Calculated properties

compound, symmetry, system, method, result
Ba1 Ca1 Se4 Sr2, P2/m, for T = 600 K, r²SCAN+rVV10, "lattice thermal conductivity (k_L) 2.4 W/m·K; κ_L (isotopically pure) 2.4 W/m·K; lattice thermal conductivity of a polycrystal with 100 nm grains 1.8 W/m·K; lattice heat diffusivity 1.8 mm²/s; constant-volume volumetric heat capacity ρc_v 1.34 MJ/(m³ K); anharmonic linewidth/frequency (heat-capacity-weighted, %) 3.3"
La2 S2 Te1, P-3m1, -, r²SCAN+rVV10, "u_rms,∥c(La, 298 K) 0.094 Å; rms displacement of La perpendicular to c at 298 K 0.094 Å; u_rms,∥c(Te, 298 K) 0.092 Å; rms displacement of Te perpendicular to c at 298 K 0.103 Å; u_rms,∥c(S, 298 K) 0.099 Å; rms displacement of S perpendicular to c at 298 K 0.099 Å"